First-principles data

Q: What does ωB97M-V//r²SCAN+rVV10 give for the reaction Hf(NMe2)4 → HfC8H24N4(H)* (in which the surface's O-H bond parts, with what it took from the surface in brackets; Hf(NMe2)4 = tetrakis(dimethylamido)hafnium) at a full inhibitor layer of p-toluidine (bound by toluidine + OH* → C7H8N* + H2O; 4.2 per nm²) on amorphous HfO$_2$ surface with an OH density of 6.7 nm⁻² (1.19 nm² supercell) (remark: not checked against measurements; a higher saddle may lie on the way; one patch of a glass that a learned potential made)?
A: The TS energy relative to separated reactants is 2.45 eV and the activation barrier from the adsorbed state is 3.22 eV.